Calculated properties

PdGeSeS2 in C2/m, #12; r2SCAN+rVV10; root-mean-square displacement of Pd along one axis at 0 K 0.039 Å; root-mean-square displacement of Ge along one axis at 0 K 0.043 Å; root-mean-square displacement of Se along one axis at 0 K 0.043 Å; root-mean-square displacement of S along one axis at 0 K 0.054 Å
Sn4AuK3 in Pmmn, #59; r2SCAN; root-mean-square displacement of K along one axis at 0 K 0.076 Å; root-mean-square displacement of Au along one axis at 0 K 0.043 Å; root-mean-square displacement of Sn along one axis at 0 K 0.047 Å